DFT results

## Ti2O (Cmcm, #63)
DFT-r2SCAN results
phonon-limited resistivity at 300 K: 30.3 μΩ cm

## MgCuPdAu (Pmmm), on the lattice of MgPtPdAu
DFT-r2SCAN results
phonon-limited resistivity at 300 K: 5.2 μΩ cm

## Zn3Ni3Si (R-3m, #166)
DFT-PBEsol results
phonon-limited resistivity at 300 K: 19.1 μΩ cm

## Cd2InN (R-3m), on the lattice of Mg2InN
DFT-r2SCAN results
phonon-limited resistivity at 300 K: 38.7 μΩ cm

## Al2LaYSi2 (P-3m1, #164)
DFT-PBEsol results
phonon-limited resistivity at 300 K: 25.1 μΩ cm

## AlCuNi (Imm2, #44)
DFT-PBEsol results
phonon-limited resistivity at 300 K: 7.2 μΩ cm

## LaGaAl3 (I4mm)
DFT-r2SCAN results
phonon-limited resistivity at 300 K: 21.2 μΩ cm

## PtRu2Nb (P4/mmm, #123)
DFT-r2SCAN results
phonon-limited resistivity at 300 K: 11.6 μΩ cm

## HfCaSb (P4/nmm, #129)
DFT-r2SCAN results
phonon-limited resistivity at 300 K: 25.6 μΩ cm

## TiY3O (Pm-3m, #221), at the lattice parameters of Y3ZrO
DFT-PBEsol results
phonon-limited resistivity at 300 K: 65.5 μΩ cm

## NiCoB2 (Amm2, #38), pressure: 8 GPa
DFT-PBEsol results
phonon-limited resistivity at 300 K: 14.0 μΩ cm

## NbZrBa2O6 (Fm-3m, #225), pressure: 2 GPa
DFT-PBEsol results
phonon-limited resistivity at 300 K: 14.1 μΩ cm